Calculated properties

Task: estimate the DFT (r2SCAN) result for Pd5Cu2Al [Pbam, #55].
Answer: quadrupole coupling size (Al) 4.49 MHz and highest NQR line (Al) 1.29 MHz